DFT results

When a Nb(110) coating on rutile-type OsO2(101) is calculated with r2SCAN+rVV10 (remark: this method failed its lab check), the W_sep is 4.53 J m-2, the metal–substrate work of adhesion Wa (not exceeding 2σ_metal) is 4.53 J m-2 and the Young contact angle θY is 34 °. When the orthorhombic Ag3PSe4(010)/InSe(0001) (P-6m2) interface is calculated with r2SCAN+rVV10, the W_sep is 0.26 J m-2, the closest atomic contact across the interface is 3.52 Å and the interface dipole potential step ΔV is 0.12 eV.